Crystal, Symmetry, Case, Functional, Energy of formation [eV/atom]
Ca(NH2SO3)2·4H2O, C2/c, -, r2SCAN+rVV10, -1.23
CuIn0.367Sc0.633O2, R-3m, chemically disordered alloy, DFT-r2SCAN, -2.11